Within r2SCAN, YbAl₂Si₂ in #164 is found to have an Yb 5d partial density of states at the Fermi level per eV per Yb atom of 0.19, an Yb 4f partial density of states at the Fermi level per eV per Yb atom of 1.23, an Al 3p partial density of states at the Fermi level per eV per Al atom of 0.060 and a Si 3p partial density of states at the Fermi level per eV per Si atom of 0.13.
Within r2SCAN, CaHgPb in #194 is found to have a Ca 3d partial density of states at the Fermi level per eV per Ca atom of 0.26, a Hg 5d partial density of states at the Fermi level per eV per Hg atom of 0.019, a Pb 6s partial density of states at the Fermi level per eV per Pb atom of 0.025 and a Pb 6p partial density of states at the Fermi level per eV per Pb atom of 0.41.
Ca₂Pd₄Ga₃Ge in #115 was studied in r2SCAN, where its Ca 3d partial density of states at the Fermi level per eV per Ca atom equals 0.45, its Pd 4d partial density of states at the Fermi level per eV per Pd atom equals 0.32, its Ga 4s partial density of states at the Fermi level per eV per Ga atom equals 0.073, its Ga 4p partial density of states at the Fermi level per eV per Ga atom equals 0.61, its Ge 4s partial density of states at the Fermi level per eV per Ge atom equals 0.051 and its Ge 4p partial density of states at the Fermi level per eV per Ge atom equals 0.52.
Sr₂Mg₆Ge₃ in #189 was studied in r2SCAN, where its Sr 4d partial density of states at the Fermi level per eV per Sr atom equals 0.50, its Ge 4s partial density of states at the Fermi level per eV per Ge atom equals 0.013 and its Ge 4p partial density of states at the Fermi level per eV per Ge atom equals 0.32.
ZrNi₄ in #74 was studied in r2SCAN, where its Zr 4d partial density of states at the Fermi level per eV per Zr atom equals 0.19 and its Ni 3d partial density of states at the Fermi level per eV per Ni atom equals 0.51.
Y₂ScRu₅B₂ in #127 was studied in r2SCAN, where its Y 4d partial density of states at the Fermi level per eV per Y atom equals 0.39, its Sc 3d partial density of states at the Fermi level per eV per Sc atom equals 0.45, its Ru 4d partial density of states at the Fermi level per eV per Ru atom equals 1.12 and its B 2p partial density of states at the Fermi level per eV per B atom equals 0.26.
Within r2SCAN, Ba₃Zn₈ in #71 is found to have a Ba 5d partial density of states at the Fermi level per eV per Ba atom of 1.18 and a Zn 3d partial density of states at the Fermi level per eV per Zn atom of 0.006.
Mn₂RhN in #166 was studied in r2SCAN, where its Mn 3d partial density of states at the Fermi level per eV per Mn atom equals 0.39, its Rh 4d partial density of states at the Fermi level per eV per Rh atom equals 0.87 and its N 2p partial density of states at the Fermi level per eV per N atom equals 0.16.
Sc₂Rh₅Ga in #55 was studied in r2SCAN, where its Sc 3d partial density of states at the Fermi level per eV per Sc atom equals 0.30, its Rh 4d partial density of states at the Fermi level per eV per Rh atom equals 0.76, its Ga 4s partial density of states at the Fermi level per eV per Ga atom equals 0.042 and its Ga 4p partial density of states at the Fermi level per eV per Ga atom equals 0.33.
Sc₂Ni₂Cu in #15 was studied in r2SCAN, where its Sc 3d partial density of states at the Fermi level per eV per Sc atom equals 0.73, its Ni 3d partial density of states at the Fermi level per eV per Ni atom equals 0.34 and its Cu 3d partial density of states at the Fermi level per eV per Cu atom equals 0.098.
Within r2SCAN, Y₅AuZn₄ in #123 is found to have an Y 4d partial density of states at the Fermi level per eV per Y atom of 1.22, an Au 5d partial density of states at the Fermi level per eV per Au atom of 0.064 and a Zn 3d partial density of states at the Fermi level per eV per Zn atom of 0.022.
Sc5HfIr6 in Immm was studied in r2SCAN, where its Sc 3d partial density of states at the Fermi level per eV per Sc atom equals 0.21, its Hf 5d partial density of states at the Fermi level per eV per Hf atom equals 0.27 and its Ir 5d partial density of states at the Fermi level per eV per Ir atom equals 0.63.
Y₃Ir₂Ge₃ in #63 was studied in r2SCAN, where its Y 4d partial density of states at the Fermi level per eV per Y atom equals 0.38, its Ir 5d partial density of states at the Fermi level per eV per Ir atom equals 0.42, its Ge 4s partial density of states at the Fermi level per eV per Ge atom equals 0.015 and its Ge 4p partial density of states at the Fermi level per eV per Ge atom equals 0.27.
Within r2SCAN, LaScPt2 in Amm2 is found to have a La 5d partial density of states at the Fermi level per eV per La atom of 0.64, a La 4f partial density of states at the Fermi level per eV per La atom of 0.088, a Sc 3d partial density of states at the Fermi level per eV per Sc atom of 0.92 and a Pt 5d partial density of states at the Fermi level per eV per Pt atom of 0.11.
WCr in #74 was studied in r2SCAN, where its W 5d partial density of states at the Fermi level per eV per W atom equals 0.21 and its Cr 3d partial density of states at the Fermi level per eV per Cr atom equals 0.30.
Within r2SCAN, HoNi₂Ge₂ in #139 is found to have a Ho 5d partial density of states at the Fermi level per eV per Ho atom of 0.66, a Ni 3d partial density of states at the Fermi level per eV per Ni atom of 0.76, a Ge 4s partial density of states at the Fermi level per eV per Ge atom of 0.038 and a Ge 4p partial density of states at the Fermi level per eV per Ge atom of 0.31.